DD-r2SCAN run on β-Si3N4 (P63/m), Os on Si's site, net spin 1 μB at charge +1 and 0 μB at charge 0 (remark: such values missed their lab check) finished: E(q = +1, Req of q = 0) − E(q = +1, Req of q = +1) = 0.69 eV, Huang–Rhys factor in charge state +1, starting from the geometry of charge state 0 = 15, effective phonon energy at charge +1, +1/0 configuration coordinate = 36 meV, E(q = 0, Req of q = +1) − E(q = 0, Req of q = 0) = 0.72 eV, Huang–Rhys factor in charge state 0, starting from the geometry of charge state +1 = 15, effective phonon energy at charge 0, +1/0 configuration coordinate = 38 meV
HISS run on α-quartz SiO2 (P3221), Pd on Si's site, net spin 2 μB at charge 0 and 1 μB at charge -1, in a metastable form at charge -1 (remark: the spin is unsure; a lower state was found; such values missed their lab check) finished: E(q = 0, Req of q = -1) − E(q = 0, Req of q = 0) = 1.17 eV, Huang–Rhys factor in charge state 0, starting from the geometry of charge state -1 = 41, effective phonon energy at charge 0, 0/-1 configuration coordinate = 22 meV, E(q = -1, Req of q = 0) − E(q = -1, Req of q = -1) = 1.22 eV, Huang–Rhys factor in charge state -1, starting from the geometry of charge state 0 = 37, effective phonon energy at charge -1, 0/-1 configuration coordinate = 26 meV
HISS run on baddeleyite-type hafnium dioxide, hydrogen-hydrogen pair (H_i–H_i), net magnetization 1 μB (q = +1), 0 μB (q = 0), metastable geometry for q = 0 (remark: one charge is never the lowest (negative U); a lower electronic state was found; such values missed their lab check) finished: E(q = +1, Req of q = 0) − E(q = +1, Req of q = +1) = 0.88 eV, Huang–Rhys factor in charge state +1, starting from the geometry of charge state 0 = 24, effective phonon energy at charge +1, +1/0 configuration coordinate = 28 meV, E(q = 0, Req of q = +1) − E(q = 0, Req of q = 0) = 0.62 eV, Huang–Rhys factor in charge state 0, starting from the geometry of charge state +1 = 16, effective phonon energy at charge 0, +1/0 configuration coordinate = 27 meV